Crystal & Case & Theory & Remark & Energy of the heaped or upright form less the flat-lying form [eV] \\
\hline
a 3-atom Cu cluster on TiN(111), with a full layer of O in the places of the next N, and H on one O in three & unreacted with the surface & r2SCAN+rVV10 & this method missed its lab check; an idealized termination & -0.85 \\